Computed values

Sn (I4/m) / r2SCAN / interband ε_2 at 3 eV 7.4 / interband ε_2 at 5 eV 2.5
tetragonal Mg2TiZn3 (P4/mmm) / r2SCAN / interband ε_2 at 3 eV 24 / interband ε_2 at 5 eV 3.4